{"compound": "a-Al₂O₃/a-InGaZnO₄ stack", "system": "Al atom (bonded to 5 O at 1.75 to 2.06 Å; 2.1 Å from the defect's centre; 5.1 Å into the amorphous Al2O3 from the interface) at an O vacancy (charge +2; 4.3 Å into the amorphous Al2O3 from the interface) in a stack", "method": "HSE06 ΔSCF", "remark": "atoms' shifts narrowly missed their lab check; one small model of the interface; includes a wider rearrangement of the stack; the frozen core made Al's shifts 12% off in test molecules", "Al 2p chemical shift from the average binding energy in the bulk-like region of the amorphous Al₂O₃ in the absence of the defect [eV]": 0.58}
{"compound": "monoclinic hafnium(IV) oxide", "space_group": "P2₁/c", "system": "La–Al complex (La_Hf–Al_Hf), charge -2, atom: Al with 6 O at 1.83 to 2.15 Å, part of the defect", "method": "PBEsol ΔSCF on r2SCAN geometries", "remark": "such values missed their lab check, which had only other elements", "Al 2p core-level shift with respect to Al_Hf in the -1 charge state [eV]": -0.45}